PET-MAD-S 1.6 (machine-learned potential) gives Ga$_2$In$_3$N$_6$Sc (Cm) a bulk modulus B$_0$ of 151 GPa.

DFT-PBEsol predicts that NbMoN2 (Pmm2) (remark: without LO-TO splitting) has a top zone-centre optical mode of 604 cm-1.

DFT-PBE gives SSe$_2$TeZn$_4$ (I-4) (uniaxial strain ε = +0.75% along [100]) an E$_{strained}$ − E$_{unstrained}$ of 0.177 meV atom⁻¹ and a longitudinal stress in uniaxial tension (+) or compression (−) of 0.355 GPa.

DFT-PBEsol gives CSiTaW (C2/m) a unit cell dimension a of 11.13 Å, a cell length b of 3.087 Å, a lattice constant c of 6.299 Å, a density of 13.06 g/cm3, a mean nearest-neighbor separation of 2.255 Å and a conventional unit-cell parameter β of 108.0 degrees.

optB88-vdW gives pyrite-type CdS2 (Pa-3) (+2% uniaxial strain along [111]) an E$_{strained}$ − E$_{unstrained}$ of 1.766 meV atom⁻¹ and a longitudinal stress in uniaxial tension (+) or compression (−) of 1.315 GPa.

DFT-r2SCAN gives 1T-PdTe$_2$ (biaxially strained by +3.6% in the (0001) plane, cell otherwise fixed) an electronic density of states near the Fermi level (within about 0.2 eV) of 0.454 states/eV per atom, a mean Fermi velocity ⟨v$_F$⟩ of 6.063 10⁵ m/s, an E$_{strained}$ − E$_{unstrained}$ of 30.52 meV atom⁻¹ and a mean biaxial stress (tension positive) of 5.089 GPa.

SCAN predicts that BiLi$_2$NbO$_6$ (R3) (R3 chemical order, 54% hetero-pairs) (remark: doubtful: it includes the strain energy of another functional's geometry) has a relative energy vs. the R3 ordering with 46% heteroatomic pairs of 42.71 meV atom⁻¹.

DFT-r2SCAN gives MoS$_3$SeTi (P3m1) an electronic density of states near the Fermi level (within about 0.4 eV) of 0.219 states/eV per atom.

DFT-PBEsol predicts that Al$_2$CoCu (P4/mmm) has a θ$_D$^el of 519.7 K.

LAK gives InN$_4$Y$_3$ (R-3m) a calculated bandgap of 1.51 eV.

PET-OMAD-S (machine-learned potential) predicts that Ge$_3$Si$_2$Sn (I-4m2) has an average volume per atom of 23.4 Å³/atom.

SCAN gives M'-type DyO$_4$Ta (uniaxial strain ε = -3% along [010]) (remark: not the ground state) a maximum spin magnetic moment on a single atom of 4.909 Bohr magnetons.

DFT-PBEsol predicts that ThCo2Sn2 (P4/nmm) (spins alternating (100) planes) has a magnetization M of 0.00 μ_B/atom.

PBE+D3(BJ) predicts that GeS$_2$Se$_6$Sn$_3$ (P-3m1) (under biaxial strain of +0.8% in the (0001) plane) has an out-of-plane strain normal to (0001) of -0.932 %.

DFT-r2SCAN predicts that FeAlO3 (R32) has a calculated lowest direct bandgap of 1.948 eV.

DFT-PBEsol predicts that B$_6$Sr (Pm-3m) has a minimum optical phonon frequency ω$_{min}$ at the Γ point (imaginary modes negative) of 162.2 cm-1.

DFT-PBEsol gives corundum O$_3$V$_2$ (R-3c) (pressure: 2 GPa) (remark: doubtful) an electronic density of states near the Fermi level (within about 0.2 eV) of 0.308 states/eV per atom and a spin polarisation in the vicinity of the Fermi level of 16.17 %.

r²SCAN+rVV10 gives AlBa$_2$O$_6$Ta (Fm-3m) (remark: without LO-TO splitting) a top zone-centre optical mode of 791 cm-1.

Experimentally, AlP (phase not stated) has a band gap of 2.45 eV (approximate). GW (G0W0 from LDA) gives wurtzite AlP (P63mc) a calculated bandgap of 2.78 eV.

HSE06@PBE gives ellisite (AsS$_3$Tl$_3$) (R3m) (pressure: 6 GPa) a calculated bandgap of 0.82 eV.

PET-OMAD-S (machine-learned potential) predicts that Cd$_6$S$_3$SeTe$_2$ (P3m1) has a shear modulus (VRH average) of 14.87 GPa, a Young's modulus (Voigt–Reuss–Hill average) of 40.59 GPa, a C11 of 68.98 GPa, a C12 of 41.53 GPa, a C13 of 36.70 GPa and a C33 of 83.17 GPa.

MACE-MPA-0+D3(BJ) (machine-learned potential) predicts that MgO$_6$Zn$_5$ (Cm) has an average volume per atom of 12.1 Å³/atom.

DFT-PBE predicts that C$_7$CrY$_3$ (Cmcm) has a formation energy of 0.23 eV atom⁻¹.

PET-OMAD-S (machine-learned potential) gives Mg$_3$S$_5$SeSn$_3$ (P3m1) a shear modulus (VRH average) of 33.91 GPa, a Young's modulus (Voigt–Reuss–Hill average) of 86.45 GPa, a C11 of 97.45 GPa, a C12 of 37.33 GPa, a C13 of 49.36 GPa and a C33 of 112.7 GPa.